crystal; symmetry; theory; shear elastic modulus [GPa]; elastic modulus [GPa]; Poisson's coefficient ν; density [g/cc]; bulk modulus [GPa]; A^U
LaMgZn4; P6/mmm, hexagonal; DFT (r2SCAN); 42.3; 105; 0.24; 5.93; 66.8; 0.04